Relaxed structures from a DFT study of these cases:
- a Si vacancy with added 2 H near the interface of HfO2/SiO2 on Si(001)
- a Si vacancy near the interface of HfO2/SiO2 on Si(001)

They can include metastable forms and reference structures, such as a clean host or a free molecule. Learned potentials proposed many of the starting structures, and made any amorphous part.

A periodic cell (H6Hf33O130Si121, charge +2, net moment 2 μB), relaxed in HSE06:
290
Lattice="10.8885 0 0 0 10.8885 0 1.0762 -0.3654 37.9438" pbc="T T T"
O 2.85 2.742 0.209
Si 9.466 9.272 0.228
Si 4.031 3.858 0.254
Si 2.016 7.054 0.327
O 8.324 8.126 0.263
Si 1.591 1.733 0.401
Si 4.116 9.404 0.395
Si 7.52 1.808 0.531
Si 7.205 6.974 0.473
Si 9.189 3.587 0.586
Si 0.253 8.15 1.543
Si 2.836 0.06 1.612
Si 8.486 0.03 1.709
Si 5.682 2.787 1.65
Si 3.029 5.47 1.718
Si 5.637 8.204 1.734
Si 8.316 5.386 1.793
Si 0.097 2.768 1.851
Si 4.276 1.389 2.955
Si 1.562 4.162 3.046
Si 9.79 6.801 2.975
Si 1.534 9.538 2.982
Si 7.041 9.578 3.024
Si 6.927 4.111 3.142
Si 4.343 6.815 3.109
Si 9.781 1.301 3.183
Si 5.636 0.04 4.367
Si 2.932 2.744 4.365
Si 8.348 2.717 4.43
Si 0.218 5.496 4.429
Si 2.912 8.197 4.379
Si 8.41 8.174 4.359
Si 5.643 5.471 4.52
Si 0.255 10.838 4.483
Si 9.731 4.104 5.75
Si 4.284 9.559 5.734
Si 1.605 1.375 5.764
Si 6.986 1.37 5.764
Si 4.25 4.088 5.783
Si 7.061 6.84 5.777
Si 1.57 6.851 5.771
Si 9.738 9.502 5.787
Si 2.943 0.017 7.141
Si 8.363 0.008 7.107
Si 0.208 2.734 7.1
Si 5.637 2.735 7.117
Si 2.913 5.472 7.125
Si 8.401 5.465 7.146
Si 5.66 8.202 7.097
Si 0.206 8.164 7.161
Si 4.31 1.381 8.485
Si 9.728 1.367 8.458
Si 1.543 4.12 8.46
Si 7.003 4.092 8.459
Si 4.293 6.834 8.456
Si 9.744 6.816 8.534
Si 1.569 9.534 8.494
Si 7.032 9.536 8.471
Si 5.649 -0.009 9.831
Si 11.059 -0.007 9.83
Si 2.921 2.751 9.796
Si 8.367 2.754 9.832
Si 5.694 5.495 9.816
Si 2.953 8.179 9.849
Si 11.097 5.439 9.877
Si 8.361 8.19 9.874
Si 7.158 1.208 11.108
Si 1.565 1.371 11.095
Si 4.178 4.264 11.06
Si 9.696 4.099 11.212
Si 1.579 6.823 11.202
Si 7.002 6.835 11.235
Si 4.348 9.516 11.207
Si 9.691 9.56 11.257
Si 2.959 0.051 12.416
Si 11.062 2.655 12.439
Si 2.97 5.513 12.628
Si 8.382 5.51 12.584
Si 5.679 8.181 12.644
Si 11.101 8.181 12.594
Si 8.304 -0.018 12.759
H 6.248 3.388 13.246
H 5.334 1.86 13.284
Si 1.544 4.03 13.707
Si 1.668 9.581 13.755
Si 9.796 1.336 13.944
Si 4.242 1.17 14.018
Si 9.753 6.832 13.961
Si 7.118 4.238 14.098
Si 4.264 6.904 14.054
Si 6.981 9.472 14.184
Si 2.637 2.517 15.082
Si 10.983 5.196 15.09
Si 0.564 0.167 15.172
Si 8.769 2.987 15.227
Si 3.249 8.71 15.248
Si 5.06 10.299 15.329
Si 5.87 5.804 15.361
Si 8.26 7.875 15.497
O 1.564 1.389 15.563
O 9.911 4.081 15.674
O 7.034 6.854 15.794
H 0.899 5.829 16.153
O 3.027 3.348 16.404
O 8.193 2.199 16.52
O 11.217 10.236 16.559
O 5.107 5.431 16.733
O 2.451 8.591 16.69
H 5.348 10.712 16.729
O 8.939 8.132 16.956
Si 1.287 9.356 17.561
O 6.464 3.558 17.843
Si 7.851 2.737 18.02
Si 2.571 3.401 17.967
O 10.043 5.941 17.962
O 1.057 4.009 18.072
Si 5.311 4.652 18.136
Si 9.789 7.52 18.222
O 11.22 8.269 18.259
O 2.655 1.911 18.546
O 9.208 3.515 18.474
O 3.82 4.218 18.622
Si 10.491 4.527 18.653
O 2.005 10.277 18.665
O 7.434 1.527 18.968
O 5.955 5.564 19.294
Si 2.071 0.772 19.523
O 8.994 7.747 19.629
O 11.449 1.256 19.871
O 6.656 10.088 19.963
O 10.7 4.776 20.213
Si 7.522 0.555 20.251
O 9.12 0.276 20.409
Si 6.38 5.2 20.822
O 2.94 0.608 20.857
Si 10.38 1.04 21.042
O 7.817 4.538 21.083
Si 9.186 8.001 21.23
Hf 5.987 8.819 21.305
O 5.268 4.177 21.436
O 6.375 6.678 21.5
O 7.074 1.213 21.641
O 10.359 8.957 21.582
O 3.241 5.776 21.664
Hf 9.702 4.477 21.838
O 10.03 2.43 21.872
O 4.145 8.244 21.863
O 7.847 8.582 22.042
O 9.304 6.59 22.07
O 1.551 7.723 22.139
O 2.846 3.165 22.169
Si 3.877 4.388 22.197
O 11.022 0.289 22.324
Si 3.01 7.207 22.364
O 5.396 10.283 22.576
Hf 3.137 1.055 22.782
O 11.27 4.822 23.144
Hf 0.691 9.249 23.117
Hf 7.568 6.659 23.333
O 2.584 9.977 23.272
Hf 6.573 0.863 23.532
O 4.888 1.96 23.576
O 1.575 1.834 23.711
O 3.83 4.621 23.849
O 6.463 5.03 23.823
Hf 10.428 1.558 23.941
O 8.847 4.882 23.937
O 8.399 2.007 23.994
O 3.341 7.232 24.036
O 5.869 7.631 24.039
Hf 4.431 9.214 24.126
Hf 1.835 3.846 24.172
O 11.455 7.844 24.649
Hf 10.418 6.049 24.726
O 10.632 10.63 24.726
O 8.723 7.458 24.783
O 6.21 10.17 24.892
Hf 7.491 3.626 25.012
Hf 5.032 5.938 24.986
O 3.702 0.35 25.056
O 10.995 3.08 25.25
O 6.57 1.693 25.528
O 1.367 5.5 25.451
Hf 4.53 2.211 25.705
O 2.704 3.022 25.887
O 5.576 4.026 25.929
Hf 2.146 7.333 26.001
O 3.698 8.791 26.021
O 6.69 6.284 26.324
O 3.745 6.044 26.505
O 8.602 9.781 26.515
O 9.778 6.007 26.602
Hf 6.821 -0.234 26.751
Hf 8.292 7.596 26.779
Hf 10.519 10.445 26.777
O 1.448 0.79 26.855
O 7.975 3.766 26.909
O 1.27 9.135 26.863
Hf 3.01 10.489 26.901
O 9.921 1.472 27.037
Hf 0.925 2.727 27.148
O 4.679 0.915 27.344
O 6.505 8.831 27.559
Hf 6.499 4.932 27.891
O 9.966 7.942 28.016
O 1.924 6.909 28.059
O 7.25 1.148 28.181
O 10.376 3.923 28.203
O 2.23 3.796 28.316
Hf 8.861 2.509 28.371
O 4.896 3.689 28.465
Hf 3.366 5.482 28.48
O 8.017 6.182 28.544
Hf 9.949 5.87 28.731
O 5.205 6.408 28.843
O 2.763 9.722 28.86
O 10.613 10.338 28.862
Hf 0.825 8.524 28.96
Hf 5.582 1.889 29.188
O 0.913 1.877 29.364
O 7.284 3.473 29.407
Hf 5.765 8.343 29.382
O 5.386 10.484 29.637
O 3.722 1.513 29.906
O 11.052 6.952 30.112
Hf 2.349 2.979 30.192
O 9.251 1.875 30.267
O 2.883 5.121 30.372
O 7.373 8.227 30.377
Hf 3.592 10.37 30.508
Hf 10.882 0.495 30.57
O 9.532 4.644 30.77
O 4.409 8.489 30.898
O 0.911 9.369 30.872
O 5.854 2.484 31.244
Hf 7.919 3.242 31.383
O 1.937 0.854 31.61
O 1.066 3.695 31.666
Si 7.711 8.423 31.938
Si 10.584 4.499 31.971
O 3.513 3.401 32.055
O 7.074 4.921 32.099
Hf 11.156 7.867 32.106
O 9.169 7.865 32.209
O 9.88 0.099 32.276
O 2.398 7.223 32.259
O 7.458 9.966 32.327
Hf 2.515 5.198 32.435
Si 4.824 2.601 32.5
O 11.24 5.82 32.613
O 7.825 1.726 32.657
O 3.217 9.85 32.703
O 6.511 7.598 32.761
Si 8.413 0.258 32.917
O 4.239 1.139 32.913
Hf 4.063 7.966 32.937
Si 2.737 0.479 32.989
O 4.734 5.962 32.953
O 9.797 3.595 33.103
Si 6.38 5.95 33.089
O 5.424 3.312 33.846
O 11.202 8.702 33.925
O 1.92 0.783 34.319
O 2.431 5.213 34.415
O 8.273 0.07 34.55
O 7.189 5.85 34.514
Si 9.996 3.441 34.742
O 3.429 7.636 34.822
O 11.514 2.887 35.125
O 8.815 2.508 35.298
O 9.633 4.904 35.322
O 9.273 7.458 35.276
Si 10.769 8.128 35.343
Si 1.956 1.95 35.44
O 3.49 2.523 35.376
Si 5.111 2.785 35.355
Si 2.455 6.471 35.409
Si 7.82 1.248 35.541
O 6.21 1.581 35.534
Si 8.487 6.058 35.463
O 11.848 7.004 35.77
O 5.429 3.79 36.619
O 10.796 9.219 36.6
O 1.867 1.255 36.917
O 2.889 5.896 36.889
O 7.862 6.006 36.976
O 8.14 0.783 37.061
H 5.835 9.61 37.131
H 10.777 3.669 37.224
O 4.102 7.905 37.91
